Calculated properties

r²SCAN predicts that CaY2Rh9 intermetallic (R-3m, rhombohedral) has an avg. Bader charge (Ca) of 1.41 e, an avg. Bader charge (Y) of 1.71 e and an avg. Bader charge (Rh) of -0.54 e.
r²SCAN predicts that Sc4TiSb5 (I4/mmm) has an avg. Bader charge (Sc) of 1.57 e, an avg. Bader charge (Ti) of 1.36 e and an avg. Bader charge (Sb) of -1.53 e.
r²SCAN predicts that LaMn2C2 (Fddd) has an avg. Bader charge (La) of 1.45 e, an avg. Bader charge (Mn) of 0.83 e and an avg. Bader charge (C) of -1.56 e.
r2SCAN+rVV10 gives Ba2GaGeTe5 (Cmc21) an avg. Bader charge (Ba) of 1.38 e, an avg. Bader charge (Ga) of 0.67 e, an avg. Bader charge (Ge) of 0.48 e and an avg. Bader charge (Te) of -0.78 e.
r2SCAN+rVV10 predicts that the rubidium lead thorium telluride Rb2PbTh2Te6 (C2/m, monoclinic) has an avg. Bader charge (Rb) of 0.80 e, an avg. Bader charge (Pb) of 0.80 e, an avg. Bader charge (Th) of 2.06 e and an avg. Bader charge (Te) of -1.09 e.
r²SCAN gives La3In2Ga4 intermetallic (C2/m, monoclinic) an avg. Bader charge (La) of 1.46 e, an avg. Bader charge (In) of -0.70 e and an avg. Bader charge (Ga) of -0.74 e.
r²SCAN predicts that CoNiPd2 intermetallic (P-1, triclinic) has an avg. Bader charge (Co) of 0.43 e, an avg. Bader charge (Ni) of 0.16 e and an avg. Bader charge (Pd) of -0.30 e.
r²SCAN gives the terbium cobalt boride TbCo3B2 (P6/mmm, hexagonal) an avg. Bader charge (Tb) of 1.48 e, an avg. Bader charge (Co) of -0.17 e and an avg. Bader charge (B) of -0.49 e.
r²SCAN predicts that LaScPd2Ge2 (P-3m1) has an avg. Bader charge (La) of 1.59 e, an avg. Bader charge (Sc) of 1.61 e, an avg. Bader charge (Pd) of -0.98 e and an avg. Bader charge (Ge) of -0.62 e.
r²SCAN predicts that the nickel gallium boride Ni9GaB8 (Cmcm, orthorhombic) has an avg. Bader charge (Ni) of 0.18 e, an avg. Bader charge (Ga) of 0.53 e and an avg. Bader charge (B) of -0.27 e.
r2SCAN+rVV10 gives C15H13N3O2 (P-1) an avg. Bader charge (C) of 0.34 e, an avg. Bader charge (H) of 0.09 e, an avg. Bader charge (O) of -1.21 e and an avg. Bader charge (N) of -1.29 e.
r²SCAN predicts that ScNi2P2 (I4/mmm) has an avg. Bader charge (Sc) of 1.62 e, an avg. Bader charge (Ni) of -0.05 e and an avg. Bader charge (P) of -0.76 e.
r2SCAN+rVV10 predicts that Ca2InBi2 intermetallic (P6_3/mmc, hexagonal) has an avg. Bader charge (Ca) of 1.39 e, an avg. Bader charge (In) of -0.10 e and an avg. Bader charge (Bi) of -1.34 e.
r²SCAN predicts that Cu2FeSnS4 (I-42m) has an avg. Bader charge (Cu) of 0.55 e, an avg. Bader charge (Fe) of 1.05 e, an avg. Bader charge (Sn) of 1.48 e and an avg. Bader charge (S) of -0.91 e.
r2SCAN+rVV10 predicts that the rubidium sodium lithium chloride RbNa2LiCl4 (Cmcm, orthorhombic) has an avg. Bader charge (Rb) of 0.86 e, an avg. Bader charge (Na) of 0.88 e, an avg. Bader charge (Li) of 0.89 e and an avg. Bader charge (Cl) of -0.88 e.
r²SCAN gives TaNbMo2 (F-43m) an avg. Bader charge (Ta) of 0.27 e, an avg. Bader charge (Nb) of 0.41 e and an avg. Bader charge (Mo) of -0.34 e.
r2SCAN+U predicts that the thallium cerium bromide Tl3CeBr6 (P2_1/c, monoclinic) has an avg. Bader charge (Tl) of 0.72 e, an avg. Bader charge (Ce) of 1.99 e and an avg. Bader charge (Br) of -0.69 e.
r2SCAN+U+rVV10 predicts that the cesium rubidium vanadium iodide Cs3Rb3VI8 (R-3m, rhombohedral) has an avg. Bader charge (Cs) of 0.82 e, an avg. Bader charge (Rb) of 0.83 e, an avg. Bader charge (V) of 1.26 e and an avg. Bader charge (I) of -0.77 e.
r2SCAN+rVV10 predicts that CdGaAlTeS3 (P1, triclinic) has an avg. Bader charge (Cd) of 0.86 e, an avg. Bader charge (Ga) of 1.17 e, an avg. Bader charge (Al) of 2.27 e, an avg. Bader charge (Te) of -0.78 e and an avg. Bader charge (S) of -1.17 e.
r²SCAN predicts that Ta2MnRh intermetallic (P4/mmm, tetragonal) has an avg. Bader charge (Ta) of 0.65 e, an avg. Bader charge (Mn) of -0.17 e and an avg. Bader charge (Rh) of -1.12 e.
r²SCAN gives CaLa5Zn6 intermetallic (Cmmm, orthorhombic) an avg. Bader charge (Ca) of 1.29 e, an avg. Bader charge (La) of 1.13 e and an avg. Bader charge (Zn) of -1.15 e.
r²SCAN gives the lithium actinium titanium oxide LiAc3Ti2O9 (P-3m1, trigonal) an avg. Bader charge (Li) of 0.90 e, an avg. Bader charge (Ac) of 2.29 e, an avg. Bader charge (Ti) of 2.29 e and an avg. Bader charge (O) of -1.37 e.
r²SCAN predicts that the palladium bismuth selenide Pd8BiSe2 (P-1, triclinic) has an avg. Bader charge (Pd) of -0.06 e, an avg. Bader charge (Bi) of 0.66 e and an avg. Bader charge (Se) of -0.11 e.
r2SCAN+rVV10 predicts that the mercury indium uranium chloride HgInUCl6 (P-31c, trigonal) has an avg. Bader charge (Hg) of 0.12 e, an avg. Bader charge (In) of 0.87 e, an avg. Bader charge (U) of 2.47 e and an avg. Bader charge (Cl) of -0.58 e.
r²SCAN predicts that Ba3ZnIrO6 (C2/c) has an avg. Bader charge (Ba) of 1.54 e, an avg. Bader charge (Zn) of 1.24 e, an avg. Bader charge (Ir) of 1.62 e and an avg. Bader charge (O) of -1.25 e.
r²SCAN gives Y5Ru3Ga2 (I213) an avg. Bader charge (Y) of 1.45 e, an avg. Bader charge (Ru) of -2.08 e and an avg. Bader charge (Ga) of -0.52 e.
r2SCAN+U gives MnSn(BO3)2 (R-3, rhombohedral) an avg. Bader charge (Mn) of 1.61 e, an avg. Bader charge (Sn) of 2.65 e, an avg. Bader charge (B) of 2.42 e and an avg. Bader charge (O) of -1.52 e.
r²SCAN gives Hf4Ni3Ir intermetallic (Pmm2, orthorhombic) an avg. Bader charge (Hf) of 1.56 e, an avg. Bader charge (Ni) of -1.39 e and an avg. Bader charge (Ir) of -2.05 e.
r2SCAN+rVV10 gives the rubidium technetium chloride RbTcCl6 (R-3m, rhombohedral) an avg. Bader charge (Rb) of 0.88 e, an avg. Bader charge (Tc) of 1.82 e and an avg. Bader charge (Cl) of -0.45 e.
r²SCAN predicts that Ca2InIrO6 (P21/c) has an avg. Bader charge (Ca) of 1.60 e, an avg. Bader charge (In) of 1.96 e, an avg. Bader charge (Ir) of 2.05 e and an avg. Bader charge (O) of -1.20 e.
r2SCAN+rVV10 gives the calcium gold phosphide Ca2AuP (R-3m, rhombohedral) an avg. Bader charge (Ca) of 1.44 e, an avg. Bader charge (Au) of -0.97 e and an avg. Bader charge (P) of -1.90 e.
r²SCAN gives the palladium tin antimonide Pd3SnSb2 (P2_1/m, monoclinic) an avg. Bader charge (Pd) of -0.45 e, an avg. Bader charge (Sn) of 0.59 e and an avg. Bader charge (Sb) of 0.38 e.